[rev-vdW-DF2//r2SCAN+rVV10] SiHMe3 adsorbed on β-Si3N4(0001) with 6.0 F and 6.0 NH per nm², adsorbed without dissociation, 0.67/nm² (remark: not checked against measurements): adsorption energy E_ads (negative = exothermic) = -0.49 eV